Calculated properties

[PET-OMat-S (machine-learned potential)] ordered In0.2Ga0.8As in Imm2: elastic Debye temperature = 288.9 K
[HSE] TiNiGe in P-62m: elastic Debye temperature = 476.3 K
[GGA-PBEsol] CdHgZn6S8 in P3m1: elastic Debye temperature = 290.5 K
[GGA-PBEsol] Ti2Nb2CN3 in Imm2: elastic Debye temperature = 801.5 K
[HSE] ScTiCuGa in P4mm: elastic Debye temperature = 378.9 K
[PET-OMAD-S (machine-learned potential)] AgAlO2 (silver aluminum oxide) in I-42d: elastic Debye temperature = 323.0 K
[SevenNet-l3i5+D3(BJ) (machine-learned potential)] Ba2CaB2Se6 in C2/m: elastic Debye temperature = 184.6 K
[HSE] FrScO2 in I-42d: elastic Debye temperature = 191.5 K
[optB88-vdW] Ag2SI4 in I4/m: elastic Debye temperature = 125.8 K
[HSE] Lu3FeSb in Pm-3m: elastic Debye temperature = 171.5 K
[GGA-PBEsol] Zr2S in P-3m1: elastic Debye temperature = 341.4 K
[GGA-PBEsol] Zr2CuZn in P4/mmm: elastic Debye temperature = 260.9 K
[GGA-PBEsol] Na2ZnGeSe4 in Pc: elastic Debye temperature = 183.5 K
[SOGGA11] SrBe2P2 in I4/mmm: elastic Debye temperature = 433.0 K
[GGA-PBEsol] TiMo2VSi4 in Pmm2: elastic Debye temperature = 461.1 K
[GGA-PBEsol] B4P2AsSb in R3m: elastic Debye temperature = 712.0 K
[PBEsol+SOC] BaPdH6 in R-3m: elastic Debye temperature = 301.8 K
[HSE] Nb5Mn in Cmmm: elastic Debye temperature = 282.1 K
[GGA-PBEsol] SrCaAuAg in F-43m: elastic Debye temperature = 179.3 K
[SevenNet-0 (machine-learned potential)] MoPtNi2 in Pmm2: elastic Debye temperature = 299.7 K
[GGA-PBEsol] AlAsO4 in Cmmm: elastic Debye temperature = 854.2 K
[HSE] SrAg2S2 in P-3m1: elastic Debye temperature = 263.4 K
[SevenNet-l3i5 (machine-learned potential)] SrAlInSnO6 in R3: elastic Debye temperature = 455.7 K
[GGA-PBEsol] Sr2InSbO6 in C2/m: elastic Debye temperature = 429.8 K
[LDA+SOC] Fr2CsH3 in I4/mmm: elastic Debye temperature = 129.8 K
[HSE] Sc4AsP2Te in Cmmm: elastic Debye temperature = 451.1 K
[HSE] GaAl2PAs2 in Immm: elastic Debye temperature = 390.9 K
[GGA-PBEsol] Ag2HgSiS3Te in Cm: elastic Debye temperature = 194.3 K
[GGA-PBEsol] V2WO8 in Cm: elastic Debye temperature = 467.8 K
[PET-OMat-S (machine-learned potential)] VCu4 in C2/m (remark: not the ground state): elastic Debye temperature = 324.2 K
[GGA-PBEsol] TaRu2 in Cmmm: elastic Debye temperature = 375.4 K
[GGA-PBEsol] ordered Mg0.6Zn0.4O in R-3m: elastic Debye temperature = 670.4 K